Q: What does AM05 give for triclinic Al$_{5}$GaAs$_{4}$Sb$_{2}$ (P1, no. 1)?
A: The m$_{h}$* (harmonic average over directions) is 0.188 m0 and the mixing enthalpy with respect to Imm2 Ga$_{3}$As$_{2}$Sb and Imm2 Al$_{3}$As$_{2}$Sb is 3.712 meV/atom.